Calculated properties

| Compound | Space group | Case | Functional | 3D migration barrier [eV] |
|---|---|---|---|---|
| β-FeB | Pnma | B migration by the interstitial mechanism, path: the easiest that leads in all three directions | r2SCAN on a learned potential's paths | 1.52 |
| Ga3Mn5 | Cmmm | Mn vacancy diffusion, path: the easiest that leads in all three directions | r2SCAN on a learned potential's paths | 1.23 |
| rhombohedral antimony telluride | R-3m | Te vacancy diffusion, ion charge: -2, path: the easiest that leads in all three directions | r2SCAN+rVV10 on a learned potential's paths | 1.42 |
| La2SbTe | P4/mmm | La(i) diffusion, path: the easiest that leads in all three directions | r2SCAN+rVV10 on a learned potential's paths | 0.61 |
| trigonal lanthanum fluoride | - | F vacancy diffusion, ion charge: -1, path: the easiest that leads in all three directions | r2SCAN on a learned potential's paths | 0.11 |
| orthorhombic magnesium silicon nitride | Pna21 | Mg vacancy diffusion, ion charge: 2, path: the easiest that leads in all three directions | r2SCAN on a learned potential's paths | 1.09 |
| NiNbB | Cmcm | B vacancy diffusion, path: the easiest that leads in all three directions | r2SCAN on a learned potential's paths | 4.72 |
| Cu2CdSiTeSe3 | Cm | Cu migration by the interstitial mechanism, charge: 1, path: the easiest that leads in all three directions | r2SCAN on a learned potential's paths | 0.32 |
| aluminum diboride | P6/mmm | B vacancy diffusion, path: the easiest that leads in all three directions | r2SCAN on a learned potential's paths | 4.61 |
| ordered Ba0.25Sr0.75TiO3 | I4mm | O vacancy diffusion, ion charge: -2, path: the easiest that leads in all three directions | r2SCAN on a learned potential's paths | 0.58 |
| bismuthinite (bismuth sulfide) | Pnma | Bi vacancy diffusion, ion charge: 3, path: the easiest that leads in all three directions | r2SCAN+rVV10 on a learned potential's paths | 1.73 |
| 1T-HfS2 | P-3m1 | S migration by the vacancy mechanism, charge: -2, path: the easiest that leads in all three directions | r2SCAN+rVV10 on a learned potential's paths | 2.28 |